Computed values

formula	symmetry	method	remark	result
monoclinic FeO₅PZn	Cc, monoclinic	r²SCAN+U and HSE06	signs depend on the cell's orientation	piezoelectric stress coefficient (e11) 0.26 C/m²; piezoelectric stress coefficient (e12) 0.27 C/m²; piezoelectric stress coefficient (e13) 0.71 C/m²; piezoelectric stress coefficient (e15) -0.38 C/m²; piezoelectric stress coefficient (e24) 0.13 C/m²; piezoelectric stress coefficient (e26) -0.08 C/m²
tetragonal ordered CuGa₀.₅Al₀.₅S₂	I-42m, tetragonal	DFT (r2SCAN)	signs depend on the cell's orientation	piezoelectric stress coefficient (e14) -0.09 C/m²; piezoelectric stress coefficient (e36) -0.05 C/m²
triclinic CeHf₇O₁₆	P1, triclinic	DFT (r2SCAN)	signs depend on the cell's orientation	piezoelectric stress coefficient (e31) 0.30 C/m²; piezoelectric stress coefficient (e32) -0.02 C/m²; piezoelectric stress coefficient (e33) 0.35 C/m²; piezoelectric stress coefficient (e34) -0.18 C/m²; piezoelectric stress coefficient (e35) -0.09 C/m²; piezoelectric stress coefficient (e36) 0.09 C/m²
hexagonal B₄Na₃O₁₂Y₃	P6₃mc, hexagonal	DFT (r2SCAN)	signs depend on the cell's orientation	piezoelectric stress coefficient (e15) -0.01 C/m²; piezoelectric stress coefficient (e31) 0.01 C/m²; piezoelectric stress coefficient (e33) 0.65 C/m²